DFT results

crystal & case & functional & remark & shortest bond from adsorbate Ta to surface O [Å] \\
\hline
TaCl5 adsorbed on the W(110)(2×1)-O surface with O in threefold hollows at 1/2 ML & coverage 0.88 × 10¹⁴ cm⁻², molecular state & rev-vdW-DF2 & at best metastable, as a reacted form is lower in r2SCAN+rVV10 & 2.02 \\